1. CdS0.375Se0.5625Te0.0625/Hg0.25Zn0.75Te on ZnTe(001): HSE06 with spin–orbit coupling electron barrier from CdS₀.₃₇₅Se₀.₅₆₂₅Te₀.₀₆₂₅ into Hg₀.₂₅Zn₀.₇₅Te 0.831 eV, hole barrier from CdS₀.₃₇₅Se₀.₅₆₂₅Te₀.₀₆₂₅ into Hg₀.₂₅Zn₀.₇₅Te -0.980 eV, calculated bandgap of CdS₀.₃₇₅Se₀.₅₆₂₅Te₀.₀₆₂₅ 1.43 eV, calculated bandgap of Hg₀.₂₅Zn₀.₇₅Te 1.28 eV
2. β-Ga2O3/β-AlGaO3 on β-Ga2O3(−201): a dielectric-dependent hybrid with spin–orbit coupling electron barrier from β-Ga₂O₃ into β-AlGaO₃ 0.850 eV, calculated bandgap of β-Ga₂O₃ 5.05 eV, calculated bandgap of β-AlGaO₃ 6.05 eV
3. Si0.25Ge0.75/Si0.875Sn0.125 on Si(001): HSE06 with spin–orbit coupling electron barrier from Si₀.₂₅Ge₀.₇₅ into Si₀.₈₇₅Sn₀.₁₂₅ -0.301 eV, hole barrier from Si₀.₂₅Ge₀.₇₅ into Si₀.₈₇₅Sn₀.₁₂₅ 0.292 eV, calculated bandgap of Si₀.₂₅Ge₀.₇₅ 0.608 eV, calculated bandgap of Si₀.₈₇₅Sn₀.₁₂₅ 0.600 eV
4. interface of In₀.₃₇₅Ga₀.₆₂₅As₀.₇₅P₀.₂₅ with InAlP (50% In) on GaAs(001): HSE06 with spin–orbit coupling electron barrier from In₀.₃₇₅Ga₀.₆₂₅As₀.₇₅P₀.₂₅ into In₀.₅Al₀.₅P 0.339 eV, hole barrier from In₀.₃₇₅Ga₀.₆₂₅As₀.₇₅P₀.₂₅ into In₀.₅Al₀.₅P 0.763 eV, calculated bandgap of In₀.₃₇₅Ga₀.₆₂₅As₀.₇₅P₀.₂₅ 1.10 eV, calculated bandgap of In₀.₅Al₀.₅P 2.20 eV
5. interface of InGaAs (43.75% In) with InP on InP(001): HSE06 with spin–orbit coupling electron barrier from In₀.₄₃₇₅Ga₀.₅₆₂₅As into InP 0.303 eV, hole barrier from In₀.₄₃₇₅Ga₀.₅₆₂₅As into InP 0.454 eV, calculated bandgap of In₀.₄₃₇₅Ga₀.₅₆₂₅As 0.627 eV, calculated bandgap of InP 1.38 eV
6. interface of AlGaSb (18.75% Al) with AlGaSb (81.25% Al) on GaSb(001): HSE06 with spin–orbit coupling electron barrier from Al₀.₁₈₇₅Ga₀.₈₁₂₅Sb into Al₀.₈₁₂₅Ga₀.₁₈₇₅Sb 0.291 eV, hole barrier from Al₀.₁₈₇₅Ga₀.₈₁₂₅Sb into Al₀.₈₁₂₅Ga₀.₁₈₇₅Sb 0.280 eV, calculated bandgap of Al₀.₁₈₇₅Ga₀.₈₁₂₅Sb 0.800 eV, calculated bandgap of Al₀.₈₁₂₅Ga₀.₁₈₇₅Sb 1.37 eV
7. interface of GaAsSb (93.75% Sb) with In₀.₁₈₇₅Al₀.₈₁₂₅As₀.₈₁₂₅Sb₀.₁₈₇₅ on AlAs₀.₃₇₅Sb₀.₆₂₅(001): HSE06 with spin–orbit coupling electron barrier from GaAs₀.₀₆₂₅Sb₀.₉₃₇₅ into In₀.₁₈₇₅Al₀.₈₁₂₅As₀.₈₁₂₅Sb₀.₁₈₇₅ 0.0649 eV, hole barrier from GaAs₀.₀₆₂₅Sb₀.₉₃₇₅ into In₀.₁₈₇₅Al₀.₈₁₂₅As₀.₈₁₂₅Sb₀.₁₈₇₅ 0.864 eV, calculated bandgap of GaAs₀.₀₆₂₅Sb₀.₉₃₇₅ 0.638 eV, calculated bandgap of In₀.₁₈₇₅Al₀.₈₁₂₅As₀.₈₁₂₅Sb₀.₁₈₇₅ 1.57 eV
8. GaAs0.5625Sb0.4375/In0.5625Al0.125Ga0.3125As on InP(001): HSE06 with spin–orbit coupling electron barrier from GaAs₀.₅₆₂₅Sb₀.₄₃₇₅ into In₀.₅₆₂₅Al₀.₁₂₅Ga₀.₃₁₂₅As -0.325 eV, hole barrier from GaAs₀.₅₆₂₅Sb₀.₄₃₇₅ into In₀.₅₆₂₅Al₀.₁₂₅Ga₀.₃₁₂₅As 0.405 eV, calculated bandgap of GaAs₀.₅₆₂₅Sb₀.₄₃₇₅ 0.690 eV, calculated bandgap of In₀.₅₆₂₅Al₀.₁₂₅Ga₀.₃₁₂₅As 0.771 eV
9. InAs/In0.25Al0.75As0.25Sb0.75 on In0.875Al0.125As(001): HSE06 with spin–orbit coupling electron barrier from InAs into In₀.₂₅Al₀.₇₅As₀.₂₅Sb₀.₇₅ 1.34 eV, hole barrier from InAs into In₀.₂₅Al₀.₇₅As₀.₂₅Sb₀.₇₅ -0.250 eV, calculated bandgap of InAs 0.308 eV, calculated bandgap of In₀.₂₅Al₀.₇₅As₀.₂₅Sb₀.₇₅ 1.40 eV
10. interface of β-(Al₀.₁₂₅Ga₀.₈₇₅)₂O₃ with β-(Al₀.₆₂₅Ga₀.₃₇₅)₂O₃ on β-AlIn₀.₂₅Ga₀.₇₅O₃(001): a dielectric-dependent hybrid with spin–orbit coupling electron barrier from β-(Al0.125Ga0.875)2O3 into β-(Al0.625Ga0.375)2O3 0.933 eV, calculated bandgap of β-(Al0.125Ga0.875)2O3 5.30 eV, calculated bandgap of β-(Al0.625Ga0.375)2O3 6.40 eV
11. Al0.625Ga0.375As0.25Sb0.75/InP on InP(001): HSE06 with spin–orbit coupling electron barrier from Al₀.₆₂₅Ga₀.₃₇₅As₀.₂₅Sb₀.₇₅ into InP -0.678 eV, hole barrier from Al₀.₆₂₅Ga₀.₃₇₅As₀.₂₅Sb₀.₇₅ into InP 0.860 eV, calculated bandgap of Al₀.₆₂₅Ga₀.₃₇₅As₀.₂₅Sb₀.₇₅ 1.20 eV, calculated bandgap of InP 1.38 eV
12. interface of SiGe (87.5% Ge) with SiGe (96.875% Ge) on Si₀.₃₇₅Ge₀.₆₂₅(001): HSE06 with spin–orbit coupling electron barrier from Si₀.₁₂₅Ge₀.₈₇₅ into Si₀.₀₃₁₂₅Ge₀.₉₆₈₇₅ -0.00870 eV, hole barrier from Si₀.₁₂₅Ge₀.₈₇₅ into Si₀.₀₃₁₂₅Ge₀.₉₆₈₇₅ -0.0968 eV, calculated bandgap of Si₀.₁₂₅Ge₀.₈₇₅ 0.834 eV, calculated bandgap of Si₀.₀₃₁₂₅Ge₀.₉₆₈₇₅ 0.729 eV
13. interface of Y₀.₅Bi₀.₅ScO₃ with Sr₀.₅Pb₀.₅Hf₀.₅Ti₀.₅O₃ on SrTiO₃(001): a dielectric-dependent hybrid with spin–orbit coupling (remark: this method failed a lab check: barrier for electrons) electron barrier from Y₀.₅Bi₀.₅ScO₃ into Sr₀.₅Pb₀.₅Hf₀.₅Ti₀.₅O₃ -1.08 eV
14. In0.125Ga0.875As0.6875P0.3125/In0.3125Al0.0625Ga0.625As on GaAs(001): HSE06 with spin–orbit coupling electron barrier from In₀.₁₂₅Ga₀.₈₇₅As₀.₆₈₇₅P₀.₃₁₂₅ into In₀.₃₁₂₅Al₀.₀₆₂₅Ga₀.₆₂₅As -0.242 eV, hole barrier from In₀.₁₂₅Ga₀.₈₇₅As₀.₆₈₇₅P₀.₃₁₂₅ into In₀.₃₁₂₅Al₀.₀₆₂₅Ga₀.₆₂₅As -0.198 eV, calculated bandgap of In₀.₁₂₅Ga₀.₈₇₅As₀.₆₈₇₅P₀.₃₁₂₅ 1.44 eV, calculated bandgap of In₀.₃₁₂₅Al₀.₀₆₂₅Ga₀.₆₂₅As 1.00 eV
15. interface of ZnCdSe (6.25% Zn) with Cd₀.₃₇₅Mg₀.₆₂₅Se₀.₅Te₀.₅ on Zn₀.₁₂₅Cd₀.₈₇₅Se(001): HSE06 with spin–orbit coupling electron barrier from Zn₀.₀₆₂₅Cd₀.₉₃₇₅Se into Cd₀.₃₇₅Mg₀.₆₂₅Se₀.₅Te₀.₅ 0.935 eV, hole barrier from Zn₀.₀₆₂₅Cd₀.₉₃₇₅Se into Cd₀.₃₇₅Mg₀.₆₂₅Se₀.₅Te₀.₅ -0.297 eV, calculated bandgap of Zn₀.₀₆₂₅Cd₀.₉₃₇₅Se 1.41 eV, calculated bandgap of Cd₀.₃₇₅Mg₀.₆₂₅Se₀.₅Te₀.₅ 2.05 eV
16. interface of InAs with InAlAs (62.5% In) on In₀.₆₂₅Al₀.₃₇₅As(001): HSE06 with spin–orbit coupling electron barrier from InAs into In₀.₆₂₅Al₀.₃₇₅As 0.511 eV, hole barrier from InAs into In₀.₆₂₅Al₀.₃₇₅As 0.269 eV, calculated bandgap of InAs 0.319 eV, calculated bandgap of In₀.₆₂₅Al₀.₃₇₅As 1.10 eV
17. interface of β-Al₀.₂₅In₀.₂₅Ga₁.₅O₃ with β-(Al₀.₇₅Ga₀.₂₅)₂O₃ on β-Al₀.₅Ga₁.₅O₃(010): a dielectric-dependent hybrid with spin–orbit coupling electron barrier from β-Al0.25In0.25Ga1.5O3 into β-(Al0.75Ga0.25)2O3 1.56 eV, calculated bandgap of β-Al₀.₂₅In₀.₂₅Ga₁.₅O₃ 5.06 eV, calculated bandgap of β-(Al0.75Ga0.25)2O3 6.78 eV
18. Ca0.5Pb0.5SnO3/NaSbO3 on SrTiO3(001): a dielectric-dependent hybrid with spin–orbit coupling (remark: this method failed a lab check: barrier for electrons) electron barrier from Ca₀.₅Pb₀.₅SnO₃ into NaSbO₃ -1.83 eV
19. interface of InGaAs (43.75% In) with In₀.₁₂₅Al₀.₁₈₇₅Ga₀.₆₈₇₅As₀.₄₃₇₅P₀.₅₆₂₅ on GaAs(001): HSE06 with spin–orbit coupling electron barrier from In₀.₄₃₇₅Ga₀.₅₆₂₅As into In₀.₁₂₅Al₀.₁₈₇₅Ga₀.₆₈₇₅As₀.₄₃₇₅P₀.₅₆₂₅ 0.657 eV, hole barrier from In₀.₄₃₇₅Ga₀.₅₆₂₅As into In₀.₁₂₅Al₀.₁₈₇₅Ga₀.₆₈₇₅As₀.₄₃₇₅P₀.₅₆₂₅ 0.465 eV, calculated bandgap of In₀.₄₃₇₅Ga₀.₅₆₂₅As 0.784 eV, calculated bandgap of In₀.₁₂₅Al₀.₁₈₇₅Ga₀.₆₈₇₅As₀.₄₃₇₅P₀.₅₆₂₅ 1.91 eV
20. interface of InAlAs (50% In) with AlAsSb (50% Sb) on InP(001): HSE06 with spin–orbit coupling electron barrier from In₀.₅Al₀.₅As into AlAs₀.₅Sb₀.₅ 0.400 eV, hole barrier from In₀.₅Al₀.₅As into AlAs₀.₅Sb₀.₅ -0.263 eV, calculated bandgap of In₀.₅Al₀.₅As 1.43 eV, calculated bandgap of AlAs₀.₅Sb₀.₅ 1.57 eV
21. Hg0.5625Zn0.4375Te/MgS0.1875Se0.8125 on GaSb(001): HSE06 with spin–orbit coupling electron barrier from Hg₀.₅₆₂₅Zn₀.₄₃₇₅Te into MgS₀.₁₈₇₅Se₀.₈₁₂₅ 0.917 eV, hole barrier from Hg₀.₅₆₂₅Zn₀.₄₃₇₅Te into MgS₀.₁₈₇₅Se₀.₈₁₂₅ 1.92 eV, calculated bandgap of Hg₀.₅₆₂₅Zn₀.₄₃₇₅Te 0.539 eV, calculated bandgap of MgS₀.₁₈₇₅Se₀.₈₁₂₅ 3.38 eV
22. interface of SiGe (68.75% Ge) with SiGe (28.125% Ge) on Si₀.₇₅Ge₀.₂₅(001): HSE06 with spin–orbit coupling electron barrier from Si₀.₃₁₂₅Ge₀.₆₈₇₅ into Si₀.₇₁₈₇₅Ge₀.₂₈₁₂₅ -0.175 eV, hole barrier from Si₀.₃₁₂₅Ge₀.₆₈₇₅ into Si₀.₇₁₈₇₅Ge₀.₂₈₁₂₅ 0.420 eV, calculated bandgap of Si₀.₃₁₂₅Ge₀.₆₈₇₅ 0.771 eV, calculated bandgap of Si₀.₇₁₈₇₅Ge₀.₂₈₁₂₅ 1.02 eV
23. interface of GaAsSb (87.5% Sb) with AlAs on AlAs₀.₆₆Sb₀.₃₄(110): HSE06 with spin–orbit coupling electron barrier from GaAs₀.₁₂₅Sb₀.₈₇₅ into AlAs 0.0859 eV, hole barrier from GaAs₀.₁₂₅Sb₀.₈₇₅ into AlAs 1.39 eV, calculated bandgap of GaAs₀.₁₂₅Sb₀.₈₇₅ 0.376 eV, calculated bandgap of AlAs 1.85 eV
24. interface of In₀.₄₃₇₅Ga₀.₅₆₂₅As₀.₁₈₇₅P₀.₈₁₂₅ with In₀.₅₆₂₅Ga₀.₄₃₇₅As₀.₀₆₂₅P₀.₉₃₇₅ on GaAs(001): HSE06 with spin–orbit coupling electron barrier from In₀.₄₃₇₅Ga₀.₅₆₂₅As₀.₁₈₇₅P₀.₈₁₂₅ into In₀.₅₆₂₅Ga₀.₄₃₇₅As₀.₀₆₂₅P₀.₉₃₇₅ -0.0275 eV, hole barrier from In₀.₄₃₇₅Ga₀.₅₆₂₅As₀.₁₈₇₅P₀.₈₁₂₅ into In₀.₅₆₂₅Ga₀.₄₃₇₅As₀.₀₆₂₅P₀.₉₃₇₅ 0.0534 eV, calculated bandgap of In₀.₄₃₇₅Ga₀.₅₆₂₅As₀.₁₈₇₅P₀.₈₁₂₅ 1.74 eV, calculated bandgap of In₀.₅₆₂₅Ga₀.₄₃₇₅As₀.₀₆₂₅P₀.₉₃₇₅ 1.77 eV
25. interface of SrHfO₃ with SrZr₀.₅Hf₀.₅O₃ on SrZr₀.₅Hf₀.₅O₃(001): a dielectric-dependent hybrid with spin–orbit coupling (remark: this method failed a lab check: barrier for electrons) electron barrier from SrHfO₃ into SrZr₀.₅Hf₀.₅O₃ -0.287 eV
26. Zn0.3125Cd0.6875Se/Zn0.375Mg0.625Se0.875Te0.125 on InP(001): HSE06 with spin–orbit coupling electron barrier from Zn₀.₃₁₂₅Cd₀.₆₈₇₅Se into Zn₀.₃₇₅Mg₀.₆₂₅Se₀.₈₇₅Te₀.₁₂₅ 0.833 eV, hole barrier from Zn₀.₃₁₂₅Cd₀.₆₈₇₅Se into Zn₀.₃₇₅Mg₀.₆₂₅Se₀.₈₇₅Te₀.₁₂₅ 0.185 eV, calculated bandgap of Zn₀.₃₁₂₅Cd₀.₆₈₇₅Se 1.56 eV, calculated bandgap of Zn₀.₃₇₅Mg₀.₆₂₅Se₀.₈₇₅Te₀.₁₂₅ 2.57 eV
27. KNbO3/PbSnO3 on PbSnO3(001): a dielectric-dependent hybrid with spin–orbit coupling (remark: this method failed a lab check: barrier for electrons) electron barrier from KNbO₃ into PbSnO₃ 0.576 eV
28. interface of Ge with ZnCdS (50% Zn) on Ge(110): HSE06 with spin–orbit coupling (remark: this method failed a lab check: barrier for electrons) electron barrier from Ge into Zn₀.₅Cd₀.₅S -0.206 eV
29. ZnO/Mg0.1875Cd0.1875Zn0.625O on Cd0.25Zn0.75O(0001): HSE06 with spin–orbit coupling electron barrier from ZnO into Mg₀.₁₈₇₅Cd₀.₁₈₇₅Zn₀.₆₂₅O -0.106 eV, calculated bandgap of ZnO 2.47 eV, calculated bandgap of Mg₀.₁₈₇₅Cd₀.₁₈₇₅Zn₀.₆₂₅O 2.45 eV
30. interface of InAsSb (12.5% Sb) with AlSb on In₀.₈₇₅Al₀.₁₂₅As(001): HSE06 with spin–orbit coupling electron barrier from InAs₀.₈₇₅Sb₀.₁₂₅ into AlSb 1.28 eV, hole barrier from InAs₀.₈₇₅Sb₀.₁₂₅ into AlSb -0.0801 eV, calculated bandgap of InAs₀.₈₇₅Sb₀.₁₂₅ 0.138 eV, calculated bandgap of AlSb 1.33 eV
31. In0.125Al0.6875Ga0.1875N/In0.25Ga0.75N on GaN(0001): HSE06 with spin–orbit coupling electron barrier from In₀.₁₂₅Al₀.₆₈₇₅Ga₀.₁₈₇₅N into In₀.₂₅Ga₀.₇₅N -1.01 eV, calculated bandgap of In₀.₂₅Ga₀.₇₅N 2.30 eV
32. interface of InGaAs (81.25% In) with InGaSb (18.75% In) on In₀.₇₅Al₀.₂₅As(001): HSE06 with spin–orbit coupling electron barrier from In₀.₈₁₂₅Ga₀.₁₈₇₅As into In₀.₁₈₇₅Ga₀.₈₁₂₅Sb 0.866 eV, hole barrier from In₀.₈₁₂₅Ga₀.₁₈₇₅As into In₀.₁₈₇₅Ga₀.₈₁₂₅Sb -0.770 eV, calculated bandgap of In₀.₈₁₂₅Ga₀.₁₈₇₅As 0.406 eV, calculated bandgap of In₀.₁₈₇₅Ga₀.₈₁₂₅Sb 0.502 eV